Simulation summary

Within r2SCAN+rVV10, InGaSb2 (I-42d) is found to have a thermal pressure slope ∂Pth/∂T along a at 300 K of 0.94 MPa/K, a ∂Pb/∂T at constant strain at 300 K of 0.94 MPa/K and a thermal pressure slope ∂Pth/∂T along c at 300 K of 0.90 MPa/K.

Within DFT-r2SCAN, Mg2TiO4 (P4122) is found to have a thermal pressure slope ∂Pth/∂T along a at 300 K of 3.5 MPa/K, a ∂Pb/∂T at constant strain at 300 K of 3.5 MPa/K and a thermal pressure slope ∂Pth/∂T along c at 300 K of 3.6 MPa/K.